Calculated properties

At the DFT-HSE06 level, Zr on Hf's site next to a vacancy of O in HfO2 (Pca21) (charge -1, spin 1/2, on the O site with 4 Hf at a mean 2.18 Å, about C1 symmetry, nucleus: O with 3 Hf at 2.02 to 2.17 Å, 5.48 Å from the atom with the most spin) (remark: the electron may be partly the host's own) shows an atomic p spin population ρ_p (PAW sphere) of 0.003 electrons. According to HSE06-D3(BJ)//r²SCAN+rVV10, a neutral Ga atom on Si's site in H-terminated Si(001)-(2×1) (simulation box cross-sectional area: 2.36 nm2) (remark: its electronic state is in doubt; its k-points omit Γ, so the gap may be too wide) has a calculated gap of the thin slab with its surface states (with Ga in the third atomic layer (under a dimer row)) of 0.21 eV, a highest occupied level of the slab (with Ga in the third atomic layer (under a dimer row), relative to vacuum) of -5.37 eV, a lowest unoccupied level of the slab (with Ga in the third atomic layer (under a dimer row), relative to vacuum) of -5.15 eV, a calculated gap of the thin slab with its surface states (with Ga in the fourth atomic layer (under a dimer row)) of 0.17 eV, a highest occupied level of the slab (with Ga in the fourth atomic layer (under a dimer row), relative to vacuum) of -5.27 eV and a lowest unoccupied level of the slab (with Ga in the fourth atomic layer (under a dimer row), relative to vacuum) of -5.09 eV. According to HSE06 on r²SCAN+rVV10 geometries, the AbbA BaC-stacked SnSSe/GaSe heterobilayer with SnSSe on top, ordered Se-Sn-S from the bottom (anion positions in capital letters, lowest plane first, strained to remove the lattice mismatch) (remark: not checked against measurements) has a vacuum-aligned VBM (upper-side vacuum as zero, at 0.21 of the Γ-to-K path) of -6.573 eV, a fraction of the VBM state localized on layer 1 from the bottom of 89 %, a fraction of the VBM state localized on layer 2 from the bottom of 11 %, a M-valley conduction band edge E_c relative to the vacuum level on the upper side of -5.231 eV, a fraction of the CBM state localized on layer 1 from the bottom of 2 % and a fraction of the CBM state localized on layer 2 from the bottom of 98 %. According to PBEsol on HSE06 geometries, the Ge_Si-S_O complex in quartz (silicon dioxide) (No. 154) (charge +1, spin 1/2, about C1 symmetry, nucleus: O with 2 Si at 1.58 to 1.63 Å, 3.0 Å from the atom with the most spin) has an a_iso(¹⁷O) of -1.18 MHz, an axial component of the ¹⁷O hyperfine tensor, (A∥ − A_iso)/2 of -7.40 MHz, a ¹⁷O nuclear quadrupole coupling e²Qq/h of -4.97 MHz and a local spin population from Voronoi analysis of 0.044 electrons. At the DFT-HSE06 level, Be on C's site next to interstitial H in C (Fd-3m) (charge 0, spin 1/2, about Cs symmetry, nucleus: C with 4 C at 1.50 to 1.56 Å, 1.5 Å from the atom with the most spin) (remark: probably depends on the cell's size) shows a ¹³C Fermi contact term a of -8.33 MHz, an anisotropic ¹³C HFC A_aniso (A∥ = A_iso + 2A_aniso) of 2.64 MHz, a local spin population from Voronoi analysis of 0.010 electrons, a spin-up minus spin-down s occupation in the atom's PAW sphere of -0.001 electrons and an atomic p spin population ρ_p (PAW sphere) of 0.005 electrons. At the r²SCAN ΔSCF on HSE06 geometries level, a Ga atom (bonded to 3 N at 1.87 to 1.88 Å; 0.0 Å from the defect's centre; 1.2 Å into the GaN from the interface at the Ga face (0001) of GaN) at a Ga dangling bond (backed by three N) (charge +1; 1.2 Å into the GaN from the interface at the Ga face (0001) of GaN) in a stack of HfO2 on GaN(0001) (remark: atoms' shifts narrowly missed their lab check; one small model of the interface) shows a Ga 2p BE shift (reference: mean line position inside defect-free GaN) of 1.29 eV. At the DFT-r2SCAN level, the B-N pair (interstitial B and interstitial N) in molybdenum (No. 229) (supercell: 108 sites, separation: 1.56 Å, shared host neighbors: 3, Mo neighbors: 6 for B, 4 for N) shows a relaxation volume difference ΔΩ_rel (pair minus sum of isolated defects) of -1.6 Å^3, a largest shift in position of any host atom of 0.84 Å, a Bader charge on B of -0.24 e, a nearest B–Mo separation of 2.06 Å, a Bader charge on N of -1.69 e and a nearest N–Mo separation of 2.03 Å. According to rev-vdW-DF2, a single Mg adatom on θ-TaN(0001), with a full layer of NH in the places of the next N (remark: an idealized termination) has a nearest-neighbor N distance at the lowest-energy site of 2.05 Å, an adatom z coordinate at its ground-state site, with the clean surface's topmost atom at z = 0 of 0.23 Å, a Bader charge at the most stable site of 1.28 e and an absolute Hirshfeld spin moment of the adatom at its most stable site of 0.32 Bohr magnetons. According to DFT-r2SCAN, anatase TiO2 (I41/amd) with Cl on 3.12% of the O sites (1.8×10²¹ cm⁻³) (periodic array of neutral dopants, at the undoped r2SCAN lattice, site symmetry m, no spin-orbit coupling) (remark: not checked against measurements) has an E_F − E_C (undoped host with the same number of electrons in jellium) of 0.450 eV. At the PBE0-D3(BJ) on a saddle from the learned potential OrbMol-v2 level, the gas-phase addition MoO2(acac)2 + NH3 → Mo(NH2O)(acac)2(OH) (acac: acetylacetonate) (remark: not checked against measurements; DFT didn't confirm this saddle) shows a relative electronic energy of the singlet TS for step 2 of 2 (separated reactants taken as zero) of 250.1 kJ mol⁻¹. At the rev-vdW-DF2 level, the CH2OH adsorbate on Rh(111) with an existing adlayer of 1.9 C5H4Me per nm² (slab area 1.57 × 10⁻¹⁴ cm² per cell) shows a net Bader charge of the adsorbate of -0.16 e, a Δφ on adsorption of -0.05 eV and an ω_max of the adsorbate (harmonic) of 3429 cm⁻¹. At the r²SCAN-D4/SMD//B3LYP-D4 with no outer waters and a literature proton hydration energy level, the half-cell reaction [Ni(NH3)6]³⁺(aq) + e⁻ ⇌ [Ni(NH3)6]²⁺(aq) (remark: the same calculation in ωB97M-V/SMD missed its lab check; the method's mean absolute error on like measurements is 0.26 V) shows a standard-state reduction potential referenced to SHE of 1.08 V. At the DD-PBE0 on HSE06 geometries level, the C_O-Sr_Hf complex in HZO (No. 7) (polar orthorhombic phase, Hf and Zr in alternate (001) planes, charge -1, spin 1/2, on the O site with 2 Hf and 1 Zr at a mean 2.11 Å, about C1 symmetry, nucleus: Sr with 7 O at 2.36 to 3.06 Å and 1 C at 2.61 Å, part of the defect, 2.61 Å from the atom with the most spin) (remark: the isotropic part lacks core polarization) shows an a_iso(⁸⁷Sr) of 3.52 MHz and a b(⁸⁷Sr) (hyperfine convention A∥ = a + 2b) of -0.71 MHz. According to B3LYP-D4/C-PCM, the third transition state in the aqueous cleavage of the B-O bond of B(OH)2-OSi(OH)3 (a cluster model of borosilicate glass) by acid hydrolysis with H3O⁺ (6 further explicit waters, etchant at 1 mol/L, associative path; at this point: B-O breaks and H transfer) has a distance between the central B and the leaving O of 1.661 Å and an imaginary-mode frequency ν_i (magnitude) of 557 cm⁻¹. At the DFT-r2SCAN level, a free-standing 0.85 nm thick (100) film of Mo2N (I41/amd) (4 atomic layers) (remark: not checked against measurements) shows an energy ΔE above the bulk crystalline phase (T = 0 K) of 0.346 eV per atom and a surface excess energy based on nominal area at 0 K of 1.97 J m⁻². According to DFT-r2SCAN, an O atom (of a hydroxyl; neighbours In at 2.14 Å (which has 6 O), In at 2.25 Å (6 O), In at 2.30 Å (6 O); H at 0.989 Å; 0.99 Å from the defect) at interstitial H (charge +1; as a hydroxyl; nearest metals In at 2.4 Å, In at 2.6 Å, In at 2.7 Å, In at 2.8 Å and In at 3.1 Å) in amorphous indium gallium zinc oxide with an atomic ratio of In:Ga:Zn = 10:1:1 (remark: not checked against measurements; a learned potential made the glass; without the cell's charged background, about 0.2 eV higher per unit of positive charge; with the core hole its sign may differ) has an initial-state O 1s binding energy relative to the average for oxygen in the defect-free film of 1.18 eV and an O 1s binding energy shift in the initial-state approximation, relative to the same atom without the defect of 1.21 eV. According to r²SCAN+rVV10, polar o-Hf0.5Zr0.5O2 with 6.25% of the cations replaced by Ca and 3.12% of the O sites left vacant as compensation (film orientation (111), -2% biaxial strain, single quasi-random Hf15Zr15Ca2O62 supercell, lowest unconstrained path located for switching 32 formula units) (remark: not checked against measurements) has a polarization switching barrier of 26.8 meV per formula unit. According to rev-vdW-DF2, MoO2Br2 adsorbed on Si-terminated tetragonal MoSi2(112) precovered with 6.5 CH3 per nm² (1.24 nm² cell) (remark: the surface itself rearranges; the layer rearranges into a higher form than its reference, and a lower one may exist; it may split as it lands; the layer has a lower arrangement that the search missed; may include a further rebuilding of the surface) has a smallest bond length between Mo of the adsorbate and Si of the surface of 2.48 Å, a d_min(Mo_ads-Mo_surf) of 2.81 Å, a smallest bond length between Br of the adsorbate and Si of the surface of 2.39 Å, a smallest bond length between O of the adsorbate and Si of the surface of 1.74 Å, a smallest bond length between O of the adsorbate and Mo of the surface of 2.23 Å and a longest Mo–Br bond in the adsorbed species of 2.85 Å. At the optB86b-vdW on r²SCAN geometries level, Pd diffusion by exchange with a vacancy in zirconium disilicide (No. 63) (on Zr's site, paired with a Zr vacancy, axes c < a < b, rich limits from the pure elements or spontaneous vacancy formation, competing phases ignored) (remark: the same calculation in r2SCAN missed its lab check; diffusion in real samples may be far faster) shows a Zr-rich activation energy for diffusion via equilibrium vacancies of 6.94 eV and a Si-rich activation energy for diffusion via equilibrium vacancies of 4.93 eV. According to r²SCAN+rVV10, polar orthorhombic (Pca21) ZrO2 with Nd on 6.25% of the cation sites and compensating vacancies on 1.56% of the O sites ((001) film at -2% biaxial strain, one quasi-random Zr30Nd2O63 cell, lowest unconstrained path found for polarization reversal in 32 formula units) (remark: not checked against measurements) has a polarization switching barrier of 27.3 meV per formula unit. At the r²SCAN+rVV10 level, a shorted capacitor of tetragonal (P4mm) PbZr0.5Ti0.5O3 (001) between Ni-ended NiAl(001) electrodes (16 cation planes thick, ending in (Zr,Ti)O2 below and PbO above, ordered alloy, CsCl-type NiAl strained to fit the film, abrupt single-domain model, polarized toward the top interface, planes counted from the interface that the polarization points away from) (remark: not checked against measurements) shows a local density of states at the Fermi energy in cation plane 1 of 0.028 per eV per cation, a local density of states at the Fermi energy in cation plane 2 of 0.0040 per eV per cation, a local density of states at the Fermi energy in cation plane 3 of 0.0011 per eV per cation, a local density of states at the Fermi energy in cation plane 4 of 0.00019 per eV per cation, a local density of states at the Fermi energy in cation plane 5 of 4e-05 per eV per cation and a local density of states at the Fermi energy in cation plane 6 of 1.3e-05 per eV per cation. According to DFT-PBEsol, the clean RuAl(110) surface with an adsorbed Re_6 cluster (lowest total energy among the structures sampled, no cluster-surface reaction) (remark: the same calculation in r2SCAN+rVV10 missed its lab check) has a per-atom dissociation energy of the supported cluster into isolated adatoms of 0.85 eV, an energy required to detach a single atom from the cluster onto the bare surface as an isolated adatom of 1.46 eV, an energy per atom above the bulk-metal reference of 1.42 eV, a cohesive energy per atom of the adsorbed cluster, including its bonding to the surface, vs. free atoms (positive = bound) of 7.36 eV, a reaction energy for dissociation into adsorbed fragments of 4 and 2 atoms of 1.50 eV and a reaction energy for dissociation into adsorbed fragments of 3 and 3 atoms of 2.75 eV. At the r²SCAN + defect scattering theory level, the O_i-V_Al complex in Al5Mo (No. 167) (18e-site Al vacancy) (remark: not checked against measurements) shows an orientationally averaged specific residual resistivity (dilute limit) of 31.2 μΩ cm per at.%, an a-axis residual resistivity per atomic percent in the dilute limit of 34.8 μΩ cm per at.% and a c-axis residual resistivity per atomic percent in the dilute limit of 24.1 μΩ cm per at.%. At the transition-state theory on r²SCAN+rVV10 level, the reaction P-O + HCl → P-Cl + H-O of one molecule with one P-O bond in borophosphosilicate glass (BPSG) with 3 B and 2 P atoms per 14 Si atoms (Si28B6P4O75 cell) (at one 1.57 Å bond between the attacked P (bonded to 4 O) and the leaving O (bonded to 1 P and 1 Si, bond angle 151°), selected for its low transition state) (remark: not checked against measurements; the glass is a bond-switching model; other bonds change too; the highest of 3 saddles; no tunnelling or back reaction) shows a log10 prefactor (s⁻¹, incl. ZPE term, 25 °C) of 11.7, a log10 prefactor (s⁻¹, incl. ZPE term, 400 °C) of 12.0 and a log10 prefactor (s⁻¹, incl. ZPE term, 900 °C) of 12.1.